{"formula": "Y8CuAl3", "sg": "P63mc", "xc": "r2SCAN", "calculated VBM–CBM gap [eV]": 0.0}
{"formula": "Ag5Au6Ga", "sg": "Immm", "xc": "r2SCAN", "Re εr at 633 nm wavelength": -15, "imaginary part of the relative permittivity at 633 nm": 5.2}
{"formula": "ThNi2B2C", "sg": "I4/mmm", "xc": "r2SCAN", "reflectivity (450 nm) [%]": 49, "reflectivity (550 nm) [%]": 53, "reflectivity (633 nm) [%]": 50, "reflectivity (650 nm) [%]": 49}
{"formula": "V3Ru5", "sg": "Pbam", "xc": "r2SCAN", "abs. cross section per particle volume (small sphere in water, 400–700 nm) [μm²/μm³]": 5.4, "abs. cross section per particle volume (small sphere in water, 700–1350 nm) [μm²/μm³]": 2.0}
{"formula": "BaCu2S2", "sg": "Fddd", "xc": "r2SCAN", "absolute value of eQV_zz/h at the copper nucleus [MHz]": 13.5, "highest ν_NQR(Cu) [MHz]": 6.77, "electric field gradient (EFG) Vzz at sulfur nuclei [×10²¹ V/m²]": -5.24, "EFG asymmetry parameter η at the S site": 0.14, "absolute value of eQV_zz/h at the sulfur nucleus [MHz]": 8.79, "highest ν_NQR(S) [MHz]": 4.41}
{"formula": "Rb2Sc2NpTe6", "sg": "C2/m", "xc": "r2SCAN+rVV10", "separation of the two highest valence bands in the VBM spin channel [eV]": 0.00}
{"formula": "Ba2IrAu", "sg": "P21/m", "xc": "r2SCAN", "reflectivity (450 nm) [%]": 42, "reflectivity (550 nm) [%]": 40, "reflectivity (633 nm) [%]": 40, "reflectivity (650 nm) [%]": 40}
{"formula": "PtGeTe", "sg": "Pca21", "xc": "r2SCAN", "E(VB) − E(VB−1) [eV]": 0.42}